vdW-DF2 gives a 2D slab of W2MoS3Se3 (Cm, #8) (2L) (remark: doubtful) an EA of 4.15 eV.
LDA gives the (001) surface of rutile GeO2 (P42/mnm) (4.3 Å film) an EA of 6.32 eV.
HSE06@PBE predicts that the (101) surface of KInTe2 (I4/mcm, #140) (5.7 Å thick film) has an EA of 2.43 eV.
RPBE gives the (10-10) surface of Ca2PbF6 (P-3m1, #164) (10.4 Å thick film) an EA of 1.64 eV.
r2SCAN+D3(BJ) gives a sheet of BiSb3Se2Te4 (Pm) (1 layer) (remark: doubtful) an EA of 4.05 eV.
PBE0@PBE predicts that a sheet of GaS (P63mc) (3 layers) has an EA of 3.41 eV.
HSE06 gives the (11-20) surface of In3P2Sb (P3m1, #156) (4.3 Å thick film) an EA of 3.33 eV.
r2SCAN gives the (11-20) surface of InGaZnO4 (R3m, #160) (8.2 Å thick film) an EA of 4.33 eV.
PBE0@PBE gives a (10-10) slab of GaP (around 10 Å in thickness) an EA of 3.24 eV.
HSE06@PBE predicts that the (100) surface of SnSi2Ge3 (I-4m2, #119) (slab thickness 4.1 Å, H-passivated) has an EA of 3.00 eV.
PBEsol+D3(BJ) gives a 2D slab of ordered AlTe0.5Se0.5 (remark: doubtful) an EA of 3.72 eV.
LDA predicts that the (11-20) surface of ordered Ga0.5Al0.5P (P3m1, #156) (11.5 Å thick film) has an EA of 4.15 eV.
PBE predicts that a (110) slab of InN (ca. 11 Å thick, outermost indium exchanged for gallium) has an EA of 5.10 eV.
PBEsol predicts that the (110) surface of AlN (F-43m, #216) (12.4 Å thick film) has an EA of 3.01 eV. Measurements on AlN (phase not stated) find an electron affinity of 1.9 eV (clean surface, approximate).
LDA predicts that the (11-20) surface of ordered ZnS0.5Se0.5 (P3m1, #156) (5.8 Å thick film) has an EA of 3.76 eV.
HSE06 predicts that the (10-10) surface of wurtzite BP (P63mc, #186) (5.5 Å thick film) has an EA of 4.24 eV.
rev-vdW-DF2 predicts that a 2D slab of H4CdZnO4 (P2/m, #10) (number of layers: 1) has an EA of 2.28 eV.
PBE+D3 predicts that the (11-20) surface of ordered Mg0.5Cd0.5Te (R3m, #160) (9.3 Å thick film) has an EA of 3.73 eV.
LDA predicts that a sheet of MoSe2 has an EA of 3.94 eV.
PBE predicts that the (11-20) surface of Si2CGe (P3m1, #156) (3.4 Å thick film) has an EA of 4.14 eV.
optB88-vdW predicts that the (100) surface of ordered Hf0.5Ti0.5O2 (I-4m2, #119) (5.8 Å thick film) has an EA of 4.35 eV.
PBEsol predicts that the (010) surface of ordered GaP0.25As0.75 (Cm, #8) (6.0 Å thick film) has an EA of 4.91 eV.
HSE06@PBE gives the (001) surface of rutile HfO2 (P42/mnm, #136) (4.8 Å thick film) an EA of 1.87 eV. In the lab, HfO2 (phase not stated) shows an electron affinity of 2.5 eV.
PBEsol gives the (010) surface of ordered Ge0.5Si0.5O2 (Cmmm, #65) (15.3 Å thick film) an EA of 5.38 eV.
PBEsol predicts that the (11-20) surface of wurtzite MgO (5.0 Å thick film) has an EA of 2.59 eV. In experiments on MgO (Fm-3m), the electron affinity is 0.85 eV.
r2SCAN gives a 2D slab of r-BN (R3m, #160) (3L) (remark: doubtful) an EA of 1.05 eV. Experiment gives BN (cubic, F-43m) an electron affinity of -0.3 eV.
LDA gives the (100) surface of OsSbSe (P21/c) (11.7 Å film) an EA of 4.81 eV.
PBE predicts that the (0001) surface of Sc2O3 (R-3c) (4.8 Å film) has an EA of 1.53 eV.
rev-vdW-DF2 predicts that a 2D slab of 2H-WTe2 (number of layers: 1) has an EA of 3.78 eV.
PBE predicts that the (11-20) surface of Mg2PCl (P3m1, #156) (11.9 Å thick film) has an EA of 3.46 eV.
PBE0@PBE gives the (11-20) surface of ordered Cd0.5Zn0.5Te (R3m, #160) (9.0 Å thick film) an EA of 3.24 eV.
LDA predicts that the (010) surface of CaC2-II (8.2 Å thick film) has an EA of 3.57 eV.